DFT (PBEsol) predicts that Zr3Au6Fe2Co (C2/m) (on the lattice of Zr3Ir6Fe2Co) has a theoretical E$_{g}$ of 0.00 eV. HISS+SOC predicts that AlBeGaTe$_{4}$ (#82) (+1.6% biaxial strain in the (001) plane, other dimensions held) has a theoretical E$_{g}$ of 1.81 eV. DFT (PBEsol) predicts that ordered SrZn$_{1.5}$Cd$_{0.5}$O$_{3}$ (#5) (on the lattice of Ba2Zn3CdO6) has a theoretical E$_{g}$ of 0.77 eV. DFT (r2SCAN) gives Y2PtTe (R3m) a theoretical E$_{g}$ of 0.00 eV. hybrid DFT (HSE06) gives AgCuAl3 (I4mm) a theoretical E$_{g}$ of 0.00 eV. hybrid DFT (HSE06) gives CoNbTi$_{4}$ (#123) (+6.75% shear strain between [001] and [100]) a theoretical E$_{g}$ of 0.00 eV. DFT (r2SCAN) predicts that AgGa$_{2}$NaS$_{4}$ (#121) has a theoretical E$_{g}$ of 1.72 eV. BLYP predicts that Al$_{2}$Ta (#65) has a theoretical E$_{g}$ of 0.00 eV. DFT (r2SCAN) predicts that Au$_{4}$Hf (#87) (-0.5% uniaxial strain along [001]) has a theoretical E$_{g}$ of 0.00 eV. HISS+SOC predicts that AuBr$_{2}$K (#194) (on the lattice of KAuCl2) has a theoretical E$_{g}$ of 4.85 eV. hybrid DFT (HSE06) predicts that cubic O$_{3}$W has a theoretical E$_{g}$ of 1.74 eV. As measured, O3W (P21/c) has a band gap of 2.8 eV (n-type). HSE12+SOC predicts that SrMgAuGe2 (I-4m2) has a theoretical E$_{g}$ of 0.00 eV.